Formula & Theory & Remark & Total activation energy for diffusion along [001] [eV] \\
\hline
Cu self-diffusion along the Σ13 (320)[001] symmetric tilt grain boundary in fcc Cu & DFT (PBEsol) & the same calculation in r2SCAN missed its lab check & 0.73 \\